Computed values

r2SCAN run on orthorhombic CrMoPtRh5 (space group Amm2) finished: magnetic moment = 0.0 μB/atom
r2SCAN+rVV10 run on rhombohedral CuLuTe2 (space group R-3m) finished: magnetic moment = 0.0 μB/atom
r2SCAN+rVV10 run on trigonal IrSe5W (space group P-3m1) finished: magnetic moment = 0.0 μB/atom
r2SCAN+U run on orthorhombic CoLa2O6Sr (space group Cmmm) finished: magnetic moment = 0.0 μB/atom
r2SCAN run on orthorhombic O5Y2Zn2 (space group Pnma) finished: magnetic moment = 0.0 μB/atom
HSE06 run on rhombohedral Al2NiO6Si (space group R3) (remark: the magnetic order is undecided) finished: magnetic moment = 0.2 μB/atom
r2SCAN+U+rVV10 run on tetragonal O3Pb2Ti (space group P4/mmm) finished: magnetic moment = 0.0 μB/atom
r2SCAN run on tetragonal B3W3Zr2 (space group P4/mbm) finished: magnetic moment = 0.0 μB/atom